Simulation summary

| crystal | space group | case | theory | result |
|---|---|---|---|---|
| Li$_{2}$RuNbO$_{6}$ | Pc, No. 7 | - | HSE06 hybrid DFT | computed band-gap energy 1.8 eV |
| CdInSnMoO$_{6}$ | R3, No. 146 | - | r2SCAN+U | V/N 12 Å³/atom |
| BaFeSn | P63/mmc | - | r2SCAN meta-GGA | total magnetic moment per atom 0.0 μ_B/atom |
| Na$_{2}$NiAlO$_{4}$ | Imma, No. 74 | (1 1 0) surface | r2SCAN meta-GGA | surface energy σ 0.8 J/m2 |
| WReC$_{2}$ | P6$_{3}$/mmc, No. 194 | - | r2SCAN meta-GGA | total magnetic moment per atom 0.0 μ_B/atom |
| Ca$_{2}$YSe | P4/nmm, No. 129 | compare: mixture | PBEsol against the same mixture relaxed again | E(compound) − E(competing-phase mixture) in PBEsol 109 meV/atom |
| Co$_{2}$NiB$_{2}$ | Cmmm, No. 65 | (1 0 1) surface | r2SCAN meta-GGA | surface energy σ 2.1 J/m2 |
| CaTcO$_{3}$ | Pnma, No. 62 | - | HSE06 hybrid DFT | computed band-gap energy 2.6 eV |
| ScNbV$_{4}$In$_{2}$ | P4/mmm, No. 123 | double counting: fixed, bands: r2scan, kelvin: 600 | r2SCAN+DMFT at 600 K with a fixed double counting | minimum of the magnetic-ion character at the VBM and at the CBM (DMFT, 0 if gapless or if the gap is set by a wide band) 0.00 % |
| LaY$_{2}$P$_{3}$ | P6$_{3}$/mcm, No. 193 | - | r2SCAN+rVV10 | formation energy per atom -1.6 eV per atom |
| GaMoTe2 | C2/m | - | r2SCAN+rVV10 | V/N 33 Å³/atom |
| TiCo$_{2}$Be | P4/mmm, No. 123 | (1 0 2) surface | r2SCAN meta-GGA | surface energy σ 2.6 J/m2 |